Within r²SCAN on r²SCAN+rVV10 geometries, a surface Pt atom (bonded to 9 Pt, and to O of the adsorbate; level with the adsorbate-free surface's top heavy atom; one of 2 alike) beside the adsorbed product of the step H2O → OH* + H* (H2O dissociates at a bond to H) on bare Pt(111) (coverage 0.94 per nm²) (remark: the program warned about the relaxation's electronic state; the product may have lower forms) is found to have a Bader charge on Pt in the ground state of 0.15 e and a Bader charge on core-ionised Pt, counting the hole's positive charge of 0.17 e.